We ran HSE06 on r2SCAN+rVV10 geometries on rock salt ZnO with In on 4.17% of the cation sites and compensating vacancies on 2.08% of the cation sites (stress-free, one quasi-random Zn45In2O48 cell) (remark: this method missed its lab check) and found that its calculated band gap (counting any defect levels) is 2.56 eV.
We ran DFT-r2SCAN on an O atom (bonded to 1 In, 1 Ga and 1 Zn; to 1 In, 1 Ga and 2 Zn without the defect; 3.38 Å from the defect) at an O vacancy holding one H (charge +1; as H on metal; the missing O was bonded to 2 Ga and 2 Zn; nearest metals Zn at 1.6 Å, Zn at 2.2 Å, Ga at 2.3 Å, Ga at 2.6 Å and Ga at 3.5 Å) in amorphous InGaZnO$_4$ quenched at 3 K/ps (remark: such values missed their lab check; a learned potential made the glass) and found that its quadrupole coupling C_Q of ¹⁷O is 3.41 MHz and its field-gradient asymmetry η is 0.16.
We ran RPBE//rev-vdW-DF2 on the reaction of adsorbed HCl with adsorbed O to give adsorbed OH and adsorbed Cl on Si-terminated IrSi(011) (lattice constants b < a < c) (remark: not checked against measurements) and found that its reaction energy (each species adsorbed separately) is -2.53 eV.
When a C11b MoSi$_2$ bicrystal with W-for-Si substitution at its (112)[1$\bar{1}$0] symmetric tilt boundary (areal solute density 1.22 atoms/nm²) is calculated with r2SCAN + Landauer transport (remark: this method missed its lab check on pure metals' clean boundaries; may not be converged; sensitive to the cell, as the crystal has few channels), the specific resistance added to the clean boundary's is -5 fΩ m², the specific resistance is 9.87 fΩ m², the mean electron reflection probability is 56.2 % and the Landauer conductance per area is 0.05690 ×10¹⁵ S/m².
When the reaction Nb(CH3)3Cl2(g) + 3/2 Si2H6(g) → NbSi2(s) + SiCl2(g) + 3 H2(g) + 3 CH4(g) is calculated with RPBE//rev-vdW-DF2 (remark: this method missed its lab check, putting depositions too far uphill), the electronic reaction energy is -3.31 eV, the reaction free energy with each gas at 1 bar (200 °C) is -5.44 eV, the reaction free energy with each gas at 1 bar (300 °C) is -5.89 eV and the reaction free energy with each gas at 1 bar (400 °C) is -6.33 eV.
We ran rev-vdW-DF2 on AlHBr$_2$* → AlHBr* + Br* on Mo(110) (remark: this method puts whole depositions too far uphill; a bond is so stretched that an adsorbate may be little more than its pieces) and found that its reaction energy (each species adsorbed separately) is -0.65 eV.
When the gas-phase dissociative ionization e⁻ + ZnEt2(NHMe2) → ZnEt2⁺ + HNMe2 + 2 e⁻ is calculated with B2GP-PLYP-D3(BJ)//ωB97X-D3(BJ) (remark: not checked against measurements), the thermochemical threshold energy at 0 K is 8.54 eV.
We ran DFT-PBEsol on LuAlB$_4$ in Cmmm (structure optimized with r2SCAN, axes chosen so that b > a > c) and found that its ballistic conductance per area (across the (001) plane) is 0.495 ×10¹⁵ S/m², its ballistic conductance per area (across the (100) plane) is 0.267 ×10¹⁵ S/m², its ballistic conductance per area (across the (010) plane) is 0.222 ×10¹⁵ S/m², its ballistic conductance per area (across the (110) plane) is 0.267 ×10¹⁵ S/m², its ballistic conductance per area (across the (101) plane) is 0.462 ×10¹⁵ S/m² and its ballistic conductance per area (across the (011) plane) is 0.470 ×10¹⁵ S/m².
When near-interfacial oxygen vacancy in the Al$_2$O$_3$/Al$_{0.25}$Ga$_{0.75}$N(0001) system (4.7 Å inside the a-Al$_2$O$_3$ layer, measured from interface 2 with the N-face (000$\bar{1}$) of Al$_{0.25}$Ga$_{0.75}$N, site bonded to 3 Al atoms) is calculated with TASK (remark: one site in one model; a lower structure may be missing; the same calculation in HSE06 missed its lab check), the transition level above valence band of Al0.25Ga0.75N (+2/+1) is 2.37 eV.
We ran DFT-HSE06 on La on Hf's site next to a vacancy of O in monoclinic HfO2 in P21/c (charge -2, spin 1/2, on the O site with 3 Hf at a mean 2.08 Å, about C1 symmetry, nucleus: O with 4 Hf at 2.15 to 2.31 Å, 3.96 Å from the atom with the most spin) and found that its principal ¹⁷O hyperfine value (smallest in size) is -5.80 MHz, its principal ¹⁷O hyperfine value (middle in size) is -5.88 MHz, its principal ¹⁷O hyperfine value (largest in size) is -11.7 MHz and its core-polarization part of the isotropic ¹⁷O hyperfine coupling is 1.18 MHz.
We ran r2SCAN+rVV10 on AlMe2Cl adsorbed on GaAs(100)-(2×2), ending in As dimers with one H each (coverage 0.78 per nm², intact) and found that its shortest bond from adsorbate Al to surface As is 2.59 Å, its largest change in Al-Cl bond length on adsorption is 0.091 Å and its largest change in Al-C bond length on adsorption is 0.026 Å.
When off-center Si on Zr's site in ZrSi in Cmcm is calculated with RPBE + defect scattering theory (remark: not checked against measurements), the residual resistivity in the dilute limit (averaged over directions) is 32.7 μΩ cm per at.%.